DFT results

r2SCAN+rVV10 predicts that monoclinic GeAsSe (space group C2/m, No. 12) has a calculated monolayer band gap of 0.85 eV and a calculated Eg,dir (monolayer) of 1.06 eV.
HSE predicts that the complex formed by an Al-for-Si substitution and a P-for-Si substitution (Al_Si–P_Si) in zircon (ZrSiO₄) (remark: some electrons of P_Si(-3) may be the host's own) has a complex binding energy for Fermi level at the host's own trapped electron's level (positive if bound) of -0.46 eV.
r²SCAN predicts that fluorite-type strontium difluoride has a Sr–F nearest-neighbor distance of 2.51 angstrom.
r2SCAN with HSE06 band edges predicts that interstitial Li in Sc2S3 (space group Fddd) (in the growth that favours it most) has a formation energy (charge +1, Fermi level at VBM) of -1.96 eV and a formation energy (charge 0, Fermi level at VBM) of 0.01 eV.
r²SCAN gives the (110) orthorhombic Au₃YCa₂ surface (space group Cmmm, No. 65) (Au-terminated, with Ca, Au and Y beneath and, on the other side, Ca-terminated, with Au and Y beneath) an average surface energy of 0.97 J m-2 and an azimuthally averaged mean surface stress (tensile > 0) of 0.3 N/m.
HSE gives the (010) orthorhombic NaIO₂F₂ surface (space group Cmcm, No. 63) (terminated by 2 O, with IF₂ beneath, from the bulk band edges) an electron affinity (EA) of 3.05 eV.
HSE predicts that a chemically disordered alloy of Ca₀.₆₂₅Sr₀.₃₇₅SiO₃ (space group P1̄, No. 2) has a calculated band gap including spin-orbit coupling of 6.38 eV, a calculated smallest direct gap of 6.39 eV and a calculated Eg bowing factor of 0.26 eV.
HSE gives the (100) triclinic SbOF₃ surface (space group P1̄, No. 2) (F-terminated, with F and F beneath, from the bulk band edges) an ionization potential (IP) of 11.12 eV.